Calculations on monoclinic Ge₂SbTe₂Se in Pm with MACE-MPA-0 (machine-learned potential) (remark: doubtful: it includes the strain energy of another functional's geometry) yield an energy of mixing from Ge2SbSe3 and Ge2SbTe3 in the P21/m structure of 5.011 meV/atom.